| Crystal | Space group | Case | Method | N(E) within ~0.2 eV of E_F [states/eV per atom] | Spin polarisation near the Fermi level [%] | Maximum local spin moment [Bohr magnetons] |
|---|---|---|---|---|---|---|
| intermetallic Ni3Cu | C2/m, No. 12 | (010) face, thickness t = 4.9 Å | PBEsol | 1.669 | -78.93 | 0.675 |